DFT results

[DFT-HSE06] baddeleyite-type hafnium oxide, complex formed by Ca replacing Hf and Sn replacing Hf, charge -1, spin 1/2, about C1 symmetry, nucleus: Hf with 7 O at 1.98 to 2.32 Å, 2.09 Å from the atom with the most spin (remark: this charge is never the stable one; the isotropic part lacks core polarization): isotropic ¹⁷⁷Hf hyperfine coupling a = -24.5 MHz, axial ¹⁷⁷Hf hyperfine coupling b (A∥ = a + 2b) = 0.93 MHz